| formula | space group | system | method | surface energy [J/m²] |
|---|---|---|---|---|
| Ti-Ni-Zn compound Ti3NiZn2 | #99 | (103) surface plane, treated as non-magnetic | r²SCAN+rVV10 | 2.3 |
| AlGeP(411) surface | #44 | - | r²SCAN+rVV10 | 1.2 |